DFT results

Q: What does HSE06 hybrid DFT give for a neutral Tl self-interstitial (Tl<sub>i</sub>) in monoclinic Rb<sub>2</sub>KTlI<sub>4</sub> in P2/m, no. 10 (supercell size: 32 atoms)?
A: The theoretical widest gap near the Fermi level is 2.018 eV, the theoretical gap between filled and empty levels is 0.911 eV, the net spin moment of the cell is 1 μB and the largest spin moment on one atom is 0.201 μB.

Task: estimate the DFT-LDA result for the tetragonal Hf<sub>2</sub>RuSi<sub>2</sub>(100) surface in P4/mbm, no. 127 (18.8 Å thick layer).
Answer: work function 4.3 eV

Q: What does DFT-LDA give for the (0001) surface of Mg3Ni2In2 in R-3m (13.9 Å film)?
A: The theoretical band gap is 0.0 eV.

Task: estimate the HISS+SOC result for the cubic Ba<sub>2</sub>CaTeO<sub>6</sub>(110) surface in Fm-3m, no. 225 (11.8 Å thick layer).
Answer: electron affinity 2.4 eV

Task: estimate the SOGGA result for monoclinic Co<sub>3</sub>Ag<sub>2</sub>Al in C2/m, no. 12 (remark: doubtful: it includes the strain energy of another functional's geometry).
Answer: formation energy 0.1 eV per atom

Task: estimate the HSE06 hybrid DFT result for the orthorhombic Al<sub>5</sub>PAsSb<sub>3</sub>(010) surface in Imm2, no. 44 (8.4 Å thick layer).
Answer: electron affinity 4.0 eV

Task: estimate the MACE-MPA-0 (machine-learned potential) result for the orthorhombic NaOsO<sub>3</sub>(100) surface in Pnma, no. 62 (5.4 Å thick layer).
Answer: surface energy 0.9 J/m²

Task: estimate the HSE06 hybrid DFT result for monoclinic TaTi<sub>5</sub>O<sub>12</sub> in C2/m, no. 12.
Answer: density of states within about 0.4 eV of the Fermi level 0.343 states/eV per atom

Task: estimate the HSE06 hybrid DFT result for substitutional Sn on the Fe site (SnFe) (next to 8 Fe) in cubic Fe<sub>11</sub>Si<sub>5</sub> in Pm-3m, no. 221 (with 4.55% tin) (remark: doubtful: the cell isn't fully relaxed).
Answer: density of states within about 0.4 eV of the Fermi level 0.336 states/eV per atom, spin polarisation near the Fermi level -32.97 %, net spin moment of the cell 53.55 μB and largest spin moment on one atom 3.111 μB

Task: estimate the AM05 result for substitutional Ta on the Ga site (TaGa) in Cr<sub>2</sub>GaC MAX phase (1 out of 8).
Answer: density of states within about 0.4 eV of the Fermi level 0.853 states/eV per atom, net spin moment of the cell 0.010 μB and largest spin moment on one atom 0.093 μB

Task: estimate the DFT-LDA result for Ni substituting for Zn (site 3 of 5) in Ca2Zn7In in P-4m2 (14.3% Ni).
Answer: density of states within about 0.4 eV of the Fermi level 0.511 states/eV per atom

Q: What does TASK give for the trigonal CaSn<sub>2</sub>Te<sub>3</sub>(10-10) surface in P-3m1, no. 164 (11.6 Å thick layer)?
A: The theoretical smallest direct gap is 1.248 eV.

Task: estimate the r2SCAN meta-GGA result for the (100) surface of Cs2MnF2Cl4 in I4/mmm (10.3 Å film).
Answer: electron affinity 5.8 eV

Q: What does rSCAN give for a neutral Hf vacancy in NaAg3HfS4 in P-43m (36-atom cell, from the pure elements) (remark: doubtful: it includes the strain energy of another functional's geometry)?
A: The formation energy is 8.4 eV.

Q: What does HSE06 hybrid DFT give for trigonal Cd<sub>2</sub>Zn<sub>4</sub>S<sub>3</sub>Se<sub>3</sub> in P3m1, no. 156?
A: The lattice constant a is 4.016 Å and the lattice constant c is 20.04 Å.

Q: What does DFT (PBEsol) give for the neutral C interstitial (C<sub>i</sub>) in tetragonal Ag<sub>5</sub>Al<sub>4</sub> in I4/mmm, no. 139 (supercell size: 27 atoms)?
A: The density of states within about 0.4 eV of the Fermi level is 0.322 states/eV per atom.

Q: What does r2SCAN+D3(BJ) give for monoclinic ZrVTe<sub>4</sub> in P2/m, no. 10?
A: The magnetic moment is 0.2 μB per atom.

Task: estimate the r2SCAN meta-GGA result for Pb4MgSeS4 in I4/m.
Answer: formation energy -0.8 eV per atom

Task: estimate the B3LYP result for Br substituting for Cl (site 1 of 2) in Fr2TaSCl5 in I4mm (1 in 20).
Answer: theoretical widest gap near the Fermi level 3.771 eV and theoretical gap between filled and empty levels 3.771 eV

Task: estimate the r2SCAN meta-GGA result for a neutral missing Sr atom (VSr) (site 2 of 2) in trigonal Sr<sub>3</sub>TiFe<sub>2</sub>O<sub>9</sub> in P-3m1, no. 164 (supercell size: 45 atoms).
Answer: mean outward shift of the defect site's first shell of neighbours 0.073 Å and largest shift of a host atom 0.141 Å

Q: What does OFR2 give for Ca4Bi2AsPO12 in Cm (remark: doubtful)?
A: The hole mass (harmonic mean over directions) is 7.574 m_e.

Task: estimate the mBEEF result for tetragonal Rh<sub>2</sub>PdSi<sub>2</sub> in P4/mbm, no. 127.
Answer: density of states within about 0.4 eV of the Fermi level 0.362 states/eV per atom

Task: estimate the WC result for the monoclinic K<sub>2</sub>HgCl<sub>4</sub>(010) surface in C2/m, no. 12 (4.2 Å thick layer).
Answer: electron affinity 3.4 eV

Q: What does HSE06+D3(BJ) give for a neutral Sn-on-Ge antisite defect (SnGe) (next to 6 Se) in trigonal Sn<sub>2</sub>Ge<sub>2</sub>S<sub>3</sub>Se<sub>5</sub> in P3m1, no. 156 (supercell size: 36 atoms)?
A: The theoretical widest gap near the Fermi level is 0.481 eV and the theoretical gap between filled and empty levels is 0.481 eV.

Task: estimate the r2SCAN meta-GGA result for the (11-20) surface of TaMo6 in R-3 (11.8 Å film).
Answer: surface energy 3.3 J/m²

Q: What does DFT (PBEsol) give for the orthorhombic BaPt<sub>3</sub>As(100) surface in Cmcm, no. 63 (12.7 Å thick layer)?
A: The surface energy is 1.0 J/m².

Task: estimate the PBEsol+D3(BJ) result for a sheet of trigonal Mg<sub>2</sub>SeI<sub>2</sub> in P-3m1, no. 164 (layer count 2).
Answer: electron affinity 3.7 eV

Task: estimate the DFT (PBEsol) result for hexagonal BaSrRu<sub>2</sub>O<sub>6</sub> in P6<sub>3</sub>/mmc, no. 194 (remark: doubtful: the cell and its end members may not have kept one structure).
Answer: energy of mixing from BaRuO3 and SrRuO3 in the P63/mmc structure -0.361 meV/atom

Q: What does DFT (PBEsol) give for the orthorhombic Mg<sub>5</sub>Rh<sub>6</sub>Bi(010) surface in Cmmm, no. 65 (19.8 Å thick layer)?
A: The work function is 4.3 eV.

Task: estimate the r2SCAN meta-GGA result for substitutional S on the Se site (SSe) (next to 4 Cu) in orthorhombic Cu<sub>4</sub>TeSe<sub>5</sub> in Pmmn, no. 59 (1 out of 20).
Answer: density of states within about 0.4 eV of the Fermi level 0.575 states/eV per atom

Task: estimate the optB88-vdW result for substitutional La on the Sr site (LaSr) (site 1 of 2) in trigonal Ba<sub>7</sub>Sr<sub>4</sub>Ca in P-3m1, no. 164 (1 out of 16) (remark: doubtful).
Answer: net spin moment of the cell 0.001 μB and largest spin moment on one atom 0.001 μB

Q: What does HSE03 give for hexagonal Hf<sub>3</sub>Cr<sub>3</sub>AsP<sub>2</sub> in P-62m, no. 189?
A: The theoretical band gap is 0.0 eV.